DFT results

- Sn-site Si in free-standing 1T-SnS2 single layer: rev-vdW-DF2 (remark: such values missed their lab check) (+2/0) defect level above the top of the valence band -0.11 eV, (+2/0) defect level below the bottom of the conduction band 1.59 eV, defect level ε(+2/0) with respect to the vacuum level -7.05 eV
- N on O's site in amorphous In-Ga-Zn oxide (In:Ga:Zn = 4:1:1), mean over sites: hybrid DFT (HSE06) (remark: a learned potential made the glass; not checked against measurements, and a related check on crystals missed) (+1/−1) defect level above the top of the valence band 1.73 eV
- beta-Si3N4, Al_Si center, total spin moment of 1 μB in the 0 charge state and 0 μB in the -1 charge state: DFT (r2SCAN) (remark: this method missed its lab check) (0/−1) defect level above the top of the valence band 0.18 eV, (0/−1) defect level below the bottom of the conduction band 4.81 eV
- an extra Ca atom in hydrogenated amorphous carbon (a-C:H) with 36% H, mean over cells' lowest sites: HSE06 on r2SCAN geometries (remark: not checked against measurements; the glass is a bond-switching model; charge or spin leaves the guest in some cells) (+2/+1) defect level above the top of the valence band 0.43 eV